Simulation summary

According to DFT-HSE06, bismuth on the zinc site (BiZn) (site 3 of 4) in BeZn4Te5 (space group R3m) (site fraction 1/16) (remark: doubtful) has a calculated maximum gap around the Fermi energy of 0.267 eV and a total magnetic moment per cell of 1 μ_B. At the DFT-r2SCAN level, a neutral missing cadmium atom (VCd) (site 2 of 2) in Cd3SnTe4 (space group I-42m) (periodic cell with 32 atoms) shows a mean radial shift ⟨Δr⟩ of the defect's first neighbours (negative if inward) of -0.120 angstrom and a maximum displacement of a host atom from its unrelaxed position of 0.267 angstrom. At the optB86b-vdW+U+SOC level, a nanosheet of ordered UO2Br0.25Cl0.75 shows a net spin moment of 0.19 Bohr magnetons per atom. According to DFT-r2SCAN, a neutral In vacancy in LiZrNiIn (space group F-43m) (32-atom cell) has a total magnetic moment per cell of 1.074 μ_B and a largest atomic spin magnetic moment of 0.123 μ_B. According to BLYP, MoCo2Pt (space group I-4m2) has a net spin moment of 0.41 Bohr magnetons per atom. At the WC level, Pd4Si (space group Fdd2) shows an electronic density of states near the Fermi level (within about 0.4 eV) of 0.468 states/eV per atom. According to DFT-PBEsol, Cu4Al3 (space group R3m) (remark: without LO-TO splitting) has a highest optical phonon frequency at Γ of 336 cm^-1. At the HISS level, a (110)-oriented surface of VNi5 (space group C2/m) (6.3 Å thick film) shows a calculated electronic band gap of 0.00 eV. According to DFT (LDA), a (010)-oriented surface of ordered MoSi0.5Ge1.5 (space group Cm) (4.9 Å thick film) has an electronic density of states near the Fermi level (within about 0.2 eV) of 0.535 states/eV per atom. According to SOGGA11, Sr2Ca2Pt2Pd (space group R3m) has an electronic density of states near the Fermi level (within about 0.4 eV) of 0.364 states/eV per atom and a formation energy referenced to the R-3m phases of Ca4Pt2Pd and Sr4Pt2Pd of 21.04 meV/atom. According to HSE06+D3, Li2HfBr6 (space group P-31m) has a lattice constant a of 6.666 angstrom, a length of lattice vector c of 6.447 angstrom, a mass per unit volume of 4.497 g/cm3, a mean NN distance of 2.630 angstrom and an average interlayer spacing of 6.447 angstrom. At the DFT-HSE06 level, a (010)-oriented surface of Sr3Al2Si2 (space group Immm) (7.1 Å thick film) (remark: doubtful: it includes the strain energy of another functional's geometry) shows a surface energy of 0.89 J m⁻². At the DFT-r2SCAN level, manganese on the titanium site (MnTi) (site 1 of 3) in Ti5Si (space group Cmmm) (site fraction 1/30) shows a substitution energy E_sub of 0.97 eV. At the DFT-HSE06 level, ordered Cd0.2Zn0.8Se0.7S0.1Te0.2 (space group C2) (remark: doubtful: it includes the strain energy of another functional's geometry) shows a formation energy referenced to the Imm2 phases of CdZn4Se4Te and CdZn4S4Te of 2.135 meV/atom. According to HSE12, a (100)-oriented surface of stannite-type Cu2HgGeS4 (10.9 Å thick film) (remark: doubtful: it includes the strain energy of another functional's geometry) has a surface energy of 0.99 J m⁻². According to MACE-MPA-0 (machine-learned potential), Ti2CoIr3 (space group R-3m) (remark: doubtful: the cell and its end members may not have kept one structure) has a formation energy referenced to the Fd-3m phases of TiCo2 and TiIr2 of -86.02 meV/atom. At the BEEF-vdW level, a (010)-oriented surface of Ca3Ni2Sn4 (space group C2/m) (9.1 Å thick film) shows an electronic density of states near the Fermi level (within about 0.2 eV) of 0.643 states/eV per atom. At the PET-OMat-S (machine-learned potential) level, Sr6IrRhC6P4N2 (space group Pm) shows a volume of 21.9 Å3/atom. At the DFT-r2SCAN level, a neutral I vacancy in MgHgI2 (space group P63/mmc) (32-atom cell) shows a total magnetic moment per cell of 1 μ_B and a largest atomic spin magnetic moment of 0.077 μ_B. According to DFT-r2SCAN, a (10-10)-oriented surface of ScPd2Sn (space group P6_3/mmc) (3.9 Å thick film) has a work function of 3.88 eV. At the DFT-PBEsol level, ordered ScP0.5As0.5 (space group P6_3/mmc) shows an electronic density of states near the Fermi level (within about 0.4 eV) of 0.201 states/eV per atom. According to DFT-HSE06, selenium on the gallium site (SeGa) in InGaZnO4 (space group R3m) (site fraction 1/4) (remark: doubtful: it includes the strain energy of another functional's geometry) has a substitution energy E_sub of 6.26 eV. According to DFT-r2SCAN, Co2AlSi (space group P2_1) has a volume of 11.2 Å3/atom. According to TM, a neutral missing oxygen atom (VO) in La3ZnO (space group Imma) (30-atom supercell, elemental reference states) (remark: doubtful: it includes the strain energy of another functional's geometry) has an E_form of 6.76 eV. According to DFT (LDA), a (001)-oriented surface of RuGa2 (space group Fddd) (13.0 Å thick film) has a work function of 4.69 eV. According to MACE-MPA-0 (machine-learned potential), Y2IrAuC (space group P4/mmm) has a K0 of 113 GPa. At the HISS+SOC level, a (110)-oriented surface of Ba2Se3 (space group I4_1md) (8.6 Å thick film) shows an electron affinity of 2.49 eV. According to DFT-HSE06, a neutral Te vacancy (site 4 of 6) in Cd4Zn3SeTe6 (space group R3m) (42-atom cell, from the pure elements) (remark: doubtful: it includes the strain energy of another functional's geometry) has an E_form of 2.65 eV. At the vdW-DF2 level, MgScCu2 (space group Fm-3m) shows an electronic density of states near the Fermi level (within about 0.4 eV) of 0.668 states/eV per atom. According to DFT (LDA), NiPdSi (space group P-62m) has an E_form of -0.59 eV/atom. At the MS-B86bl level, a neutral Zr-on-Ni antisite in ZrNiSi (space group Pnma) (24-atom cell, from the pure elements) (remark: doubtful: it includes the strain energy of another functional's geometry) shows an E_form of 2.67 eV. According to DFT-PBEsol, cadmium on the magnesium site (CdMg) in MgRh6SiAs3 (space group P-6m2) (with 25% cadmium) has an electronic density of states near the Fermi level (within about 0.4 eV) of 0.456 states/eV per atom.